Computed values

## MgZnO2 (Pmc21) with Sb on 12.5% of the Mg sites (2.6×10²¹ cm⁻³), ordered alloy, periodic array of neutral dopants, at the undoped r2SCAN lattice, site symmetry m, no spin-orbit coupling
HSE06 on r2SCAN geometries results
remark: not checked against measurements; the host is distorted throughout the cell; another form is close in energy, and other methods may prefer it
calculated majority-channel Sb p gap-level centroid, E − E_VBM: 3.50 eV
calculated bottom of the majority-spin antimony p level in the gap above the valence band edge: 3.45 eV
calculated upper edge of the majority-spin Sb p in-gap level relative to the VBM: 3.56 eV
occupancy f of the majority-spin gap level with Sb p character: 100 %
fraction on the antimony atom of the majority-spin Sb p level in the gap: 54 %

## uncoated NiAl(110) substrate, ordered monolayer of the amine C10H6F17N (R-NH2 → RNH2*, R = 1H,1H,2H,2H-perfluorodecyl), Γ = 2.89 molecules nm⁻², 1/cell
rev-vdW-DF2 results
remark: this kind of calculation missed its lab check; such tilts were far too large
angle between the chain axis and the surface normal: 49 degrees

## 4H-carborundum, sulfur–titanium defect pair (SC–TiSi), 4H polytype, charge +1, Cs but nearly C3v symmetry, atom: the defect's S, with 3 Si and 1 Ti as neighbours
PBEsol at r2SCAN's lattice results
Einstein wavenumber ν̃_E in the stiffest direction with the remaining atoms held fixed: 390 1/cm

## (001)-oriented polar orthorhombic Hf0.5Zr0.5O2 (space group Pca2_1) between short-circuited (110)-oriented molybdenum electrodes, 8 cation planes thick, ordered alloy, bcc Mo strained to fit the film, abrupt single-domain model, polarization counted from cubic fluorite, with Hf in place of all the outermost cations at its top interface, polarized toward the top interface
TASK on r2SCAN+rVV10 geometries results
remark: the same calculation in HSE06 missed its lab check
electron barrier height for polarization directed away from the interface: 1.87 eV
n-type SBH (polarization into the interface): 1.83 eV
hole SBH at the interface on the tail side of the polarization vector: 3.46 eV
depth of the valence-band maximum below the electrode Fermi level (P toward the interface): 3.50 eV

## rock salt GaN with Ca on 25% of the cation sites and Sn on 25% of the cation sites, stress-free, one quasi-random Ga24Ca12Sn12N48 cell
r2SCAN+rVV10 results
effective CN of Ga: 4.3
d_mean(Ga), bond length: 2.048 Å
effective CN of Sn: 5.8
d_mean(Sn), bond length: 2.208 Å
effective CN of Ca: 5.7
d_mean(Ca), bond length: 2.417 Å

## amorphous In-Ga-Zn oxide (In:Ga:Zn = 2:1:3), In atom (with a share of the trapped electrons; neighbours O at 2.20, 2.23, 2.26 and 2.45 Å; nearest metal Zn at 2.65 Å; 3.23 Å from the defect) at interstitial H (charge -1; as a hydroxyl; nearest metals Zn at 2.5 Å, Zn at 2.6 Å, In at 2.8 Å, Ga at 3.0 Å and In at 3.2 Å)
DFT (r2SCAN) results
remark: not checked against measurements; a learned potential made the glass; it may ionize in a larger cell; metals trap two of the electrons, and in HSE06 such forms are almost never as stable as charge +1; includes a lasting rearrangement of the glass; without the cell's charged background, about 0.2 eV higher per unit of positive charge; with the core hole its sign may differ
initial-state contribution to the In 1s binding energy shift from the average over In atoms in the defect-free film: 0.11 eV
initial-state contribution to the In 1s binding energy shift, referenced to the same atom with no defect present: 0.01 eV

## cubic RuSi (ruthenium monosilicide) in Pm-3m, #221, added Ir atom, on a Ru site, having kicked out the Ru atom
DFT (r2SCAN) results
Ir Bader charge: -1.50 e
Ir site moment, m(Ir): 0 μB
relaxation volume ΔV_rel: 29.1 Å³
nearest Ir–Si separation: 2.39 Å
nearest Ir–Ru separation: 2.53 Å

## zircon-type hafnium(IV) silicate, gadolinium-on-silicon substitution (GdSi)
hybrid DFT (HSE06) results
remark: the carriers may be the host's own; a charge may not be stable; the host's gap may be too narrow; not checked against measurements; 4f levels left out
(+2/+3) level relative to the valence band maximum: 0.36 eV
(+2/+3) level's depth below the conduction band minimum: 6.88 eV

## MoC in P-6m2, Ag migration by the vacancy mechanism, on Mo's site, paired with a vacancy of Mo
PBEsol on r2SCAN geometries results
remark: not checked against measurements
impurity–vacancy binding energy (positive if attractive): 0.93 eV

## 4-atom palladium cluster supported on clean CoSi2(111) with Si-Co-Si trilayer termination, no chemical reaction with the support
r2SCAN+rVV10 results
remark: this method missed its lab check
E(heaped or upright) − E(flat-lying): 3.46 eV

## cubic ordered ZnSe0.25S0.75 in P-43m, #215, silicon at an interstitial site (Si_i), ordered phase of the alloy
DD-RSH-CAM results
remark: a lower state may be missing; a charge may not be stable; this method missed its lab check
(-1/0) level relative to the valence band maximum: 3.16 eV
(-1/0) level's depth below the conduction band minimum: 0.55 eV

## zinc-blende ZnS in F-43m, #216, antisite sulfur on the zinc sublattice (SZn), total magnetization (μB): 0 for q = +2, 1 for q = +1
HSE06 + one-dimensional multiphonon theory results
remark: the spin is unsure; a lower electronic state was found; depends on where the coupling is taken; such values missed their lab check badly, and real capture can be far faster
direct multiphonon-emission cross section for valence-band hole capture at 300 K, q = +1: 2e-17 cm²
direct multiphonon-emission cross section for valence-band hole capture at 150 K, q = +1: 3.4e-19 cm²
direct multiphonon-emission cross section for valence-band hole capture at 450 K, q = +1: 9.3e-17 cm²
C_p (300 K, direct multiphonon capture, defect charge q = +1 before capture): 2.3e-10 cm³/s
activation energy of the hole capture cross section near 300 K for charge state +1: 0.12 eV